First-principles data

At the DFT (r2SCAN) level, AuP in Imma shows an average electronic permittivity εel of 10.60, an isotropic average of the static dielectric tensor of 10.8, an average polar optical phonon energy ħω_po of 8 meV and an average phonon energy ⟨ħω⟩ of 27 meV.
According to HSE06 with spin–orbit coupling, p-type carriers in Ge₃TeSe₂ in P3m1, no. 156 has a peak thermoelectric power factor per relaxation time at 300 K for a thermopower magnitude of 100 μV/K or more of 9.5 ×10¹⁰ W/(m K² s) and a peak thermoelectric power factor per relaxation time at 600 K for a thermopower magnitude of 100 μV/K or more of 42 ×10¹⁰ W/(m K² s).